Relaxed structures from a DFT study of Hf on Si's site near the interface of orthorhombic Hf0.5Zr0.5O2(100) on amorphous SiO2

They can include metastable forms and reference structures, such as a clean host or a free molecule. Learned potentials proposed many of the starting structures, and made any amorphous part.

A periodic cell (Hf51O348Si73Zr50), relaxed in HSE06:
522
Lattice="11.3553 11.343 0 -11.2586 11.343 0 0 0 25.8547" pbc="T T T"
O -1.625 7.962 0.014
O -1.585 19.403 0.048
O -0.087 10.207 0.053
O -2.828 17.227 0.063
O 2.924 17.351 0.053
O 0 21.526 0.099
O 2.873 5.981 0.161
O -6.405 7.649 0.206
O 4.937 7.638 0.244
O -4.071 8.817 0.227
O -4.542 12.346 0.185
O 6.794 12.389 0.193
O 0.341 6.762 0.31
O 7.255 8.828 0.284
O -1.982 13.155 0.297
O 9.368 13.211 0.307
O -8.824 10.937 0.404
O 2.469 10.925 0.362
O -6.362 15.473 0.423
O 4.968 15.505 0.395
O 0.303 17.865 0.488
Hf 1.093 4.957 0.949
Zr -8.851 13.164 0.946
Zr -2.115 15.44 0.85
Zr -2.196 4.106 0.959
Zr 2.435 13.144 0.959
Hf -7.76 9.316 1.128
Hf 3.56 9.281 1.059
Zr -0.018 8.556 1.219
Zr 0.039 19.815 1.214
Zr 4.641 5.83 1.32
Zr -4.485 10.651 1.301
Zr 6.836 10.664 1.301
Hf 1.432 16.373 1.268
Zr 4.7 17.213 1.26
Hf -3.092 7.388 1.39
Hf -0.812 11.903 1.422
Hf 10.522 11.898 1.439
Hf -5.351 14.107 1.368
Hf 5.952 14.122 1.357
Hf -3.023 18.713 1.43
O -2.524 10.709 1.754
O 8.791 10.748 1.768
O -7.037 12.937 1.796
O 4.278 12.978 1.789
O -0.284 15.211 1.827
O -0.405 3.716 1.855
O -4.735 6.212 1.864
O 1.856 8.464 1.89
O 1.927 19.736 1.914
O -4.733 17.625 1.973
O 2.004 3.398 2.436
O -6.019 10.055 2.413
O 5.302 10.083 2.408
O 0.939 12.422 2.445
O -3.611 14.654 2.448
O 7.712 14.665 2.432
O 0.932 1.073 2.465
O 2.076 14.668 2.531
O 3.124 16.871 2.516
O -2.44 5.604 2.588
O -1.427 7.917 2.564
O -2.408 16.964 2.635
O -1.34 19.24 2.597
O 3.178 5.585 2.661
O -7.132 7.839 2.686
O 4.137 7.92 2.675
O -0.292 10.212 2.699
O -0.221 21.53 2.695
O -4.802 12.332 2.756
O 6.51 12.363 2.758
O 0.689 6.172 2.927
O -3.841 8.701 2.94
O 7.491 8.729 2.976
O -8.303 10.687 3.028
O 2.999 10.775 3.022
O -5.989 15.394 3.002
O 5.31 15.432 2.988
O -1.511 1.616 3.103
O -1.479 13.007 3.065
O 0.788 17.514 3.073
Zr 0.248 2.839 3.616
Zr 2.412 7.327 3.627
Zr -6.683 11.84 3.622
Zr 4.634 11.844 3.617
Zr 0.247 14.189 3.601
Zr -4.254 5.113 3.655
Zr -2.052 9.686 3.729
Zr 9.269 9.69 3.726
Zr -4.207 16.453 3.652
Zr 2.473 18.698 3.686
Hf 3.42 4.077 4.018
Hf -1.01 6.294 4.018
Hf -5.653 8.579 3.977
Hf 5.652 8.574 3.966
Hf -10.065 10.879 3.993
Hf 1.242 10.886 3.983
Hf 8 13.146 4.024
Hf -3.33 13.167 4.015
Hf 3.487 15.394 4.029
Hf -0.988 17.637 4.048
O -0.962 4.243 4.521
O -5.462 6.532 4.489
O 5.833 6.538 4.522
O 1.257 8.805 4.507
O -3.195 11.111 4.527
O 8.123 11.107 4.544
O -7.759 13.327 4.46
O 3.597 13.348 4.496
O -0.921 15.582 4.544
O 1.324 20.148 4.531
O 0.509 1.28 5.032
O -6.236 10.336 5.029
O 5.072 10.341 5.024
O 0.557 12.629 5.019
O 2.754 5.817 5.122
O -1.732 8.089 5.055
O -3.967 14.901 5.078
O 7.348 14.901 5.051
O 2.847 17.14 5.078
O -1.69 19.436 5.075
O 1.678 3.548 5.23
O -2.833 5.822 5.224
O -7.355 8.075 5.283
O 3.946 8.082 5.27
O -0.592 10.378 5.273
O -5.069 12.636 5.339
O 1.734 14.892 5.25
O -2.785 17.16 5.256
O -0.529 21.716 5.281
O 6.262 12.631 5.358
O 0.192 6.537 5.707
O -4.321 8.828 5.657
O 6.969 8.825 5.677
O -8.815 11.1 5.706
O 2.485 11.102 5.704
O -2.082 13.371 5.739
O -6.581 15.603 5.714
O 4.751 15.605 5.716
O 0.244 17.887 5.744
O 9.229 13.376 5.754
Zr -2.198 4.082 6.3
Zr 4.578 6.347 6.284
Zr 0.078 8.632 6.269
Zr -4.45 10.894 6.283
Zr 6.862 10.881 6.292
Zr -8.952 13.145 6.285
Zr 2.355 13.146 6.29
Zr -2.159 15.419 6.317
Zr 4.633 17.678 6.296
Zr 0.118 19.973 6.294
Hf -3.18 7.429 6.594
Hf -7.657 9.687 6.623
Hf 3.652 9.686 6.608
Hf -0.897 11.98 6.606
Hf 10.412 11.979 6.616
Hf -3.144 18.771 6.607
Hf 1.364 5.138 6.655
Hf -5.405 14.227 6.665
Hf 5.91 14.217 6.671
Hf 1.405 16.475 6.657
O -4.878 6.255 7.119
O 1.923 8.581 7.13
O -4.836 17.592 7.132
O 1.969 19.927 7.146
O -0.364 3.996 7.172
O -2.632 10.853 7.178
O 8.678 10.853 7.189
O -7.128 13.098 7.19
O 4.18 13.108 7.203
O -0.314 15.344 7.181
O 0.825 1.138 7.592
O -1.413 7.966 7.638
O -5.899 10.246 7.648
O 0.87 12.487 7.587
O 3.142 5.668 7.692
O 5.404 10.249 7.655
O -3.636 14.785 7.728
O 7.674 14.788 7.72
O 3.184 17.02 7.674
O -1.369 19.308 7.654
O -2.535 5.701 7.845
O -0.275 10.227 7.821
O -0.228 21.568 7.836
O 1.984 3.403 7.934
O -7.037 7.992 7.878
O 4.271 7.994 7.866
O -2.489 17.041 7.86
O -4.737 12.514 7.981
O 6.566 12.517 7.999
O 2.033 14.749 7.951
O 0.758 6.288 8.329
O -3.785 8.587 8.316
O 7.52 8.594 8.325
O -1.533 1.774 8.421
O -8.235 10.836 8.371
O 3.069 10.843 8.361
O -1.487 13.123 8.411
O -6.014 15.318 8.417
O 5.294 15.331 8.418
O 0.81 17.623 8.351
Zr 0.178 2.895 8.949
Zr -4.364 5.232 8.918
Zr 2.503 7.443 8.872
Zr -2.081 9.749 8.881
Zr 9.222 9.751 8.895
Zr -4.319 16.574 8.92
Zr 2.547 18.785 8.886
Zr -6.511 11.994 8.96
Zr 4.789 11.993 8.965
Zr 0.225 14.241 8.954
Hf 1.222 10.839 9.136
Hf -1.093 6.431 9.178
Hf -10.083 10.832 9.151
Hf -1.045 17.773 9.188
Hf 3.423 4.05 9.344
Hf -5.598 8.717 9.289
Hf 5.703 8.724 9.288
Hf -3.324 13.283 9.352
Hf 7.983 13.286 9.358
Hf 3.476 15.39 9.356
O 1.223 8.788 9.644
O -5.595 6.627 9.689
O 5.713 6.633 9.686
O 1.267 20.125 9.664
O -0.987 4.372 9.824
O -0.937 15.714 9.834
O -2.994 11.295 9.972
O 8.314 11.3 9.983
O -7.714 13.325 9.994
O 3.596 13.331 9.998
O 0.648 1.23 10.099
O 0.696 12.575 10.094
O 2.737 5.843 10.249
O -1.696 8.173 10.226
O -6.124 10.483 10.237
O -1.652 19.515 10.237
O 5.163 10.484 10.253
O 2.791 17.184 10.254
O -2.884 5.991 10.405
O -0.583 10.395 10.353
O -3.949 15.063 10.414
O 7.358 15.068 10.413
O -2.839 17.33 10.409
O -0.537 21.738 10.369
O 3.897 8.216 10.534
O 1.613 3.559 10.621
O -7.408 8.218 10.557
O -5.056 12.811 10.628
O 6.252 12.815 10.644
O 1.664 14.901 10.637
O -4.271 8.977 10.937
O 7.03 8.986 10.938
O 0.022 6.576 10.999
O -6.587 15.67 11.037
O 0.062 17.918 11.017
O -2.138 2.237 11.144
O -9.03 10.862 11.121
O 2.281 10.869 11.106
O -2.089 13.574 11.138
O 4.719 15.67 11.052
Zr 4.463 6.422 11.435
Zr 0.141 8.684 11.43
Zr -2.259 4.3 11.497
Zr -9.076 12.909 11.51
Zr 2.23 12.909 11.512
Zr -2.214 15.641 11.5
Zr 4.512 17.768 11.451
Zr 0.174 20.028 11.453
Zr -4.561 10.98 11.679
Zr 6.74 10.989 11.691
Hf -1.271 11.77 11.657
Hf 10.031 11.776 11.667
Hf 1.241 5.287 11.843
Hf -3.061 7.582 11.836
Hf -3.025 18.924 11.832
Hf 1.282 16.628 11.857
O 6.388 6.406 12.148
Hf -5.348 14.408 12.101
Hf 5.956 14.413 12.12
O -4.915 6.414 12.154
O 1.83 8.266 12.274
Hf -7.96 9.52 12.327
Hf 3.367 9.523 12.288
O 1.861 19.609 12.3
O -0.432 4.019 12.504
O -0.393 15.357 12.515
O 0.275 1.508 12.596
O -2.844 11.14 12.589
O 8.452 11.158 12.601
O 0.328 12.847 12.585
O 3.017 5.835 12.821
O 3.05 17.195 12.833
O -1.394 8.204 12.874
O -0.323 10.352 12.927
O -1.375 19.557 12.884
O -0.305 21.701 12.946
O -2.52 5.831 12.997
O -7.79 12.357 12.966
O 3.514 12.369 12.97
O -2.481 17.175 12.994
O -6.141 10.417 13.076
O 5.166 10.426 13.081
O -5.173 12.632 13.129
O 6.125 12.641 13.149
O -6.683 7.77 13.186
O 4.621 7.774 13.157
O -3.808 15.183 13.224
O 7.503 15.186 13.231
O 1.901 3.297 13.261
O 1.934 14.644 13.288
Si 0.289 2.896 13.398
Si 0.325 14.227 13.403
O -4.005 8.321 13.524
O 7.287 8.318 13.522
Si -5.189 7.276 13.568
Si 6.105 7.272 13.558
O -6.72 14.786 13.56
O 4.578 14.798 13.575
O 0.814 5.876 13.763
Si -6.466 11.872 13.775
Si 4.831 11.876 13.788
O 0.846 17.218 13.773
Si -0.937 9.298 14.006
Si -0.943 20.656 14.022
Si -3.49 5.186 14.15
Si -3.457 16.53 14.14
O -8.608 9.885 14.189
O 2.733 9.885 14.154
Si 2.29 6.146 14.31
Si 2.318 17.502 14.325
Si 3.173 3.533 14.371
Si 3.212 14.885 14.389
O -4.811 6.061 14.613
O -4.784 17.398 14.603
O 0.341 8.747 14.806
O -0.27 13.998 14.836
O 0.333 20.106 14.828
O -0.261 2.716 14.853
O -2.055 9.607 15.128
O 9.174 9.629 15.125
O 2.903 4.91 15.161
O 2.561 7.463 15.178
Si 1.911 8.952 15.162
O 2.942 16.267 15.173
O 2.554 18.818 15.207
Si 1.902 20.308 15.194
O -6.495 12.023 15.401
O 4.797 12.029 15.415
O -2.629 5.002 15.501
O -8.375 13.723 15.471
O 2.924 13.732 15.488
O -2.596 16.358 15.491
O 0.426 11.643 15.982
O -10.934 11.663 15.961
Si -0.249 1.805 16.183
Si -0.198 13.109 16.18
Si -7.139 13.188 16.358
Si 4.153 13.189 16.38
O -1.783 18.731 16.448
O -1.746 7.346 16.459
O -6.153 14.482 16.523
Si -2.012 8.941 16.616
O -1.734 12.921 16.634
O 9.552 12.996 16.584
O 5.13 14.49 16.556
Si -2.083 20.319 16.624
Si -1.901 5.767 16.743
O 1.842 9.574 16.676
Si -1.871 17.144 16.72
O 1.799 20.937 16.707
O -0.463 16.398 17.011
O -0.507 5.011 17.061
Si 0.607 10.504 17.145
Si 0.551 21.877 17.14
O 0.615 14.008 17.243
O 0.561 2.655 17.293
O -3.423 9.154 17.416
O 7.761 9.183 17.442
O -0.78 9.674 17.387
O -3.73 14.431 17.38
O 7.539 14.402 17.43
O -0.845 21.06 17.379
Si -5.206 14.928 17.755
Si 6.071 14.925 17.797
O 3.705 12.75 17.881
O -7.589 12.766 17.861
Si -2.51 13.541 17.902
Si 8.78 13.517 17.896
Si -0.198 3.818 18.123
O -2.682 5.56 18.129
Si -0.12 15.198 18.056
O -5.163 16.509 18.13
O -2.625 16.942 18.119
O 6.138 16.506 18.177
O 0.926 11.329 18.504
O -10.551 11.407 18.489
O -1.53 3.095 18.733
O 8.251 12.237 18.703
O -1.447 14.487 18.696
O -3.115 12.322 18.754
Si -4.073 8.928 18.896
Si 7.047 8.936 18.909
Si -3.973 5.811 19.033
O -5.719 14.114 19.049
Si -3.935 17.17 18.996
O 5.541 14.112 19.082
O 5.436 9.076 19.211
O -5.664 9.163 19.153
O 0.866 15.727 19.19
O 0.703 4.348 19.325
O -3.937 7.385 19.313
O 7.282 7.396 19.287
Si -7.027 13.214 19.332
Si 4.247 13.191 19.364
O 1.615 18.28 19.452
O 1.284 6.92 19.698
O -3.293 9.924 19.899
O 7.742 9.973 19.937
O 0.699 20.673 19.867
Si 0.391 10.976 19.989
Si -2.713 11.421 20.025
Si 8.529 11.374 20.031
Si 0.37 22.239 19.961
O -8.058 8.915 20.134
O 0.546 9.388 20.077
O -6.585 11.898 20.126
O 10.075 11.077 20.225
O -1.133 11.387 20.156
O 4.718 11.883 20.16
Si 1.428 16.843 20.175
Si 1.826 19.64 20.305
Si 1.188 5.449 20.368
O -7.987 14.019 20.376
O 3.269 13.97 20.418
O -3.817 16.414 20.41
O -3.909 5.077 20.466
O 3.071 8.743 20.462
Si -6.495 8.889 20.528
Si 1.534 8.25 20.591
Si 4.678 8.817 20.644
O 2.867 16.47 20.773
O 2.664 5.122 20.904
O -10.231 11.657 21.149
O 1.18 11.748 21.145
O -6.146 7.501 21.297
O -3.279 12.158 21.317
O 8.09 12.279 21.27
O -6.175 15.655 21.271
Si 3.553 3.902 21.432
O 5.193 7.467 21.381
O 5.148 15.466 21.358
O 0.439 16.996 21.444
Si 3.584 15.21 21.452
O 0.211 5.514 21.662
O -6.143 9.987 21.668
O 5.055 9.963 21.731
Si -6.559 11.537 21.706
Si 4.754 11.539 21.746
Si -4.664 15.947 21.698
Si 6.616 15.936 21.763
O 1.502 19.351 21.866
O 1.03 7.95 22.103
O -3.969 14.601 22.24
O 7.377 14.64 22.347
O -7.98 11.713 22.393
Si -4.012 13.007 22.437
O 3.37 11.838 22.473
O 5.849 12.435 22.524
O -5.534 12.48 22.52
Si 7.345 13.032 22.452
Si 0.574 18.201 22.52
Si -9.557 11.914 22.58
Si 1.782 11.991 22.608
O -4.95 5.79 22.839
Si 0.453 6.615 22.834
O -4.733 17.112 22.828
Si 5.479 7.012 22.91
Si -5.958 7.065 22.85
O 3.288 3.658 23.014
O 3.202 15.112 23.033
O -0.904 18.49 23.048
O 1.373 2.049 23.154
O 1.38 13.437 23.215
O 3.962 18.131 23.544
O -0.909 6.736 23.688
O 4.112 6.655 23.674
O -5.233 8.23 23.732
O -10.05 10.847 23.705
O 1.266 10.878 23.68
O 6.194 8.193 23.778
O -3.203 12.708 23.803
O 8.158 12.707 23.817
O 1.627 6.223 23.852
O 1.385 17.81 23.888
Si 2.461 2.814 24.124
Si 2.439 14.244 24.188
Si 2.759 18.365 24.635
Si 2.841 6.928 24.676
Hf -1.112 17.703 24.872
O -7.962 13.078 24.968
O 3.319 13.158 24.987
O -1.002 15.752 25.126
O 2.678 8.456 25.171
Si -5.465 8.681 25.246
O 2.617 19.857 25.223
Si -1.12 6.422 25.279
Si 5.885 8.659 25.277
Si -10.139 11.032 25.293
Si 1.148 11.056 25.265
Si -3.358 13.191 25.308
Si 7.991 13.218 25.314
O 1.825 3.55 25.48
O -0.633 4.781 25.539
O 5.216 10.086 25.647
O 1.839 14.949 25.586
O -6.122 10.095 25.668
O -3.87 14.677 25.666
O 7.495 14.72 25.656
O 0.589 1.159 25.786
O -2.669 5.878 25.83
O 0.625 12.515 25.781
